{"compound": "MgCdSnGeO6", "space_group": "R3", "system": "-2% uniaxial strain along [1-100]", "method": "PBEsol", "lattice constant a [Å]": 5.183, "lattice constant c [Å]": 13.86, "density [g/cm³]": 6.466, "mean distance to the nearest neighbour [Å]": 1.962, "shortest distance from Cd to its first shell of neighbours [Å]": 2.153, "longest distance from Cd to its first shell of neighbours [Å]": 2.165}
{"compound": "orthorhombic HfZr2TiN4", "space_group": "Pmm2, orthorhombic", "system": "-3% (001) biaxial strain", "method": "r2SCAN", "lattice constant a [Å]": 3.080, "lattice constant b [Å]": 4.367, "lattice constant c [Å]": 6.498, "density [g/cm³]": 8.834, "mean distance to the nearest neighbour [Å]": 2.176, "shortest distance from Ti to its first shell of neighbours [Å]": 2.163}
{"compound": "monoclinic CuGaW2O8", "space_group": "P2, monoclinic", "system": "-0.75% (100) biaxial strain", "method": "PBEsol", "lattice constant a [Å]": 4.638, "lattice constant b [Å]": 5.594, "lattice constant c [Å]": 4.901, "density [g/cm³]": 8.215, "mean distance to the nearest neighbour [Å]": 1.888, "shortest distance from Cu to its first shell of neighbours [Å]": 2.035}
{"compound": "hexagonal TiNbAlC", "space_group": "P-6m2, hexagonal", "system": "ε_[0001] = +1%, uniaxial", "method": "PBEsol", "lattice constant a [Å]": 3.045, "lattice constant c [Å]": 13.94, "density [g/cm³]": 5.334, "mean distance to the nearest neighbour [Å]": 2.308, "shortest distance from Al to its first shell of neighbours [Å]": 2.877, "longest distance from Al to its first shell of neighbours [Å]": 3.045}
{"compound": "orthorhombic ZrTi2TaVN5", "space_group": "Imm2, orthorhombic", "system": "ε_[001] = -3%, uniaxial", "method": "PBE", "lattice constant a [Å]": 3.117, "lattice constant b [Å]": 4.368, "lattice constant c [Å]": 14.88, "density [g/cm³]": 8.014, "mean distance to the nearest neighbour [Å]": 2.130, "shortest distance from Ta to its first shell of neighbours [Å]": 2.142}
{"compound": "orthorhombic HfWTi2O8", "space_group": "Pmmm, orthorhombic", "method": "PBEsol", "lattice constant a [Å]": 3.017, "lattice constant b [Å]": 6.601, "lattice constant c [Å]": 6.733, "density [g/cm³]": 7.258, "mean distance to the nearest neighbour [Å]": 1.982, "shortest distance from W to its first shell of neighbours [Å]": 1.959}
{"compound": "K2ReF4Cl2", "space_group": "P4/mmm", "method": "PBE", "lattice constant a [Å]": 4.331, "lattice constant c [Å]": 10.75, "density [g/cm³]": 3.388, "mean distance to the nearest neighbour [Å]": 2.479, "shortest distance from Cl to its first shell of neighbours [Å]": 3.028, "longest distance from Cl to its first shell of neighbours [Å]": 3.063}
{"compound": "PtNiGeSi", "space_group": "Pmn21", "method": "PBEsol", "lattice constant a [Å]": 3.509, "lattice constant b [Å]": 5.509, "lattice constant c [Å]": 5.830, "density [g/cm³]": 10.45, "mean distance to the nearest neighbour [Å]": 2.399, "shortest distance from Ni to its first shell of neighbours [Å]": 2.370}
{"compound": "rhombohedral Cd5Zn2SSe6", "space_group": "R3m, rhombohedral", "method": "PBEsol", "lattice constant a [Å]": 4.175, "lattice constant c [Å]": 72.12, "density [g/cm³]": 5.485, "mean distance to the nearest neighbour [Å]": 2.526, "shortest distance from S to its first shell of neighbours [Å]": 2.512, "longest distance from S to its first shell of neighbours [Å]": 2.541}
{"compound": "tetragonal HfZrGe2O8", "space_group": "I-4, tetragonal", "method": "PBE", "lattice constant a [Å]": 4.911, "lattice constant c [Å]": 10.65, "density [g/cm³]": 7.021, "mean distance to the nearest neighbour [Å]": 1.862, "shortest distance from Hf to its first shell of neighbours [Å]": 2.144, "longest distance from Hf to its first shell of neighbours [Å]": 2.279}
{"compound": "hcp Co", "method": "PBEsol", "lattice constant a [Å]": 2.454, "lattice constant c [Å]": 3.961, "density [g/cm³]": 9.471, "mean distance to the nearest neighbour [Å]": 2.435, "observed": "a = 2.51, c = 4.07 Å (hcp), density 8.8 g/cm³ (hexagonal, 293 K)"}
{"compound": "monoclinic HfTi2Ni2Si3", "space_group": "Pm, monoclinic", "method": "PBEsol", "lattice constant a [Å]": 4.610, "lattice constant b [Å]": 3.676, "lattice constant c [Å]": 6.710, "density [g/cm³]": 6.984, "mean distance to the nearest neighbour [Å]": 2.371, "β of the conventional cell [°]": 95.74}